PtCaSi [P2_13, no. 198] was studied in r²SCAN, where its magnetization M equals 0.0 μB/atom.

Within r²SCAN, Sc4Pt3Au [Im-3m] is found to have a magnetization M of 0.0 μB/atom.

RhSbSe [Pca2_1, no. 29] was studied in r²SCAN, where its volume per atom equals 20 Å³/atom.

Within r²SCAN, HfNb3C4 [P-3m1] is found to have an E_f of -0.7 eV per atom.

Within r²SCAN, SnBi2S4 [R-3m, no. 166] is found to have a computed minimum vertical gap between the valence and conduction bands of 1.07 eV.

Within r²SCAN, RuKO3 [Pm-3m, no. 221] is found to have a calculated density of 5.35 g cm⁻³, an energy above the convex hull of competing phases of 69 meV atom⁻¹ and a crystal binding energy relative to isolated atoms of 4.50 eV per atom.

Tl2Pt3S4 [Fddd] was studied in HSE06, where its computed minimum vertical gap between the valence and conduction bands equals 1.69 eV.

Rh4Pd6CdSi5 [Pm] was studied in r²SCAN, where its volume per atom equals 14 Å³/atom.